4H-CSi [P63mc, #186], nitrogen replacing carbon next to fluorine replacing carbon, 4H host, C1-symmetric defect of net charge -1 by PBEsol at r2SCAN's lattice → minimum F-Si bond distance at the defect site 1.659 Å, average distance between the defect N atom and 2 neighboring Si atoms 1.755 Å
α-quartz O2Si, tin replacing silicon next to fluorine replacing oxygen, charge state 0, C1 symmetry by PBEsol at r2SCAN's lattice → fluorine–silicon bond distance in the defect center 1.585 Å